Computed values

crystal  space group  system  method  remark  O vacancy migration barrier along the lowest-energy path [eV]
γ-Ni₂SiO₄  -  ion: O, by: vacancy, directions: 1  r2SCAN+U+rVV10 (on a learned potential's structures, which DFT didn't relax again where its forces were small, with any size correction from that potential's own relaxations)  here with no correction for the supercell's size  1.69
In₂MoO₆  P4₂/mnm  -  r2SCAN+U+rVV10 (on a learned potential's structures, which DFT didn't relax again where its forces were small, with any size correction from that potential's own relaxations)  -  1.34
ilmenite-type MgTiO₃  -  ion: O, by: vacancy, directions: 1  r2SCAN (on a learned potential's structures, which DFT didn't relax again where its forces were small, with any size correction from that potential's own relaxations)  -  0.79
β-ZnMoO₄  -  -  r2SCAN+U (on a learned potential's structures, which DFT didn't relax again where its forces were small, with any size correction from that potential's own relaxations)  here with no correction for the supercell's size  1.00
BaCrTeO₆  C2  -  r2SCAN (on a learned potential's structures, which DFT didn't relax again where its forces were small, with any size correction from that potential's own relaxations)  here with no correction for the supercell's size  1.39
Ca6SnO8  Fm-3m  -  r2SCAN (on a learned potential's structures, which DFT didn't relax again where its forces were small, with any size correction from that potential's own relaxations)  -  2.21
BaTa₂O₆  Pbam  -  r2SCAN (on a learned potential's structures, which DFT didn't relax again where its forces were small, with any size correction from that potential's own relaxations)  here with no correction for the supercell's size  0.77
La₂Sn₂O₇  Fd3̄m  ion: O, by: vacancy, directions: 1  r2SCAN (on a learned potential's structures, which DFT didn't relax again where its forces were small, with any size correction from that potential's own relaxations)  -  0.733
Cu₂NiSiO₅  C2/m  -  r2SCAN+U (on a learned potential's structures, which DFT didn't relax again where its forces were small, with any size correction from that potential's own relaxations)  here with no correction for the supercell's size  1.49
ferroelectric perovskite CdTiO₃  Pna2₁  -  r2SCAN (on a learned potential's structures, which DFT didn't relax again where its forces were small, with any size correction from that potential's own relaxations)  here with no correction for the supercell's size  0.37
Sr4SnO6  R-3c  -  r2SCAN (on a learned potential's structures, which DFT didn't relax again where its forces were small, with any size correction from that potential's own relaxations)  -  0.69
LiLa₄AlO₈  Cmmm  -  r2SCAN (on a learned potential's structures, which DFT didn't relax again where its forces were small, with any size correction from that potential's own relaxations)  -  0.81
La3Al5O12  Ia-3d  ion: O, by: vacancy, directions: 1  r2SCAN (on a learned potential's structures, which DFT didn't relax again where its forces were small, with any size correction from that potential's own relaxations)  -  1.27